DFT results

r2SCAN run on PtAu3 in Pm-3m, on the lattice of PtPd3 finished: electrical resistivity at 300 K = 2.1 μΩ-cm
PBEsol run on Cu₅AgSi in P4/mmm, on the lattice of Pd5AgSi finished: electrical resistivity at 300 K = 12.5 μΩ-cm
r2SCAN run on Ti₃Zn₂Al in P4/mmm finished: electrical resistivity at 300 K = 30.1 μΩ-cm
r2SCAN run on Hf3ZrRh2 in P4/mmm, on the lattice of Hf3TaRh2 finished: electrical resistivity at 300 K = 35.8 μΩ-cm